First-principles data

When Be$_{4}$TlAs$_{3}$ (space group P4/mmm) is calculated with r2SCAN, the net magnetic moment is 0.00 μB/atom.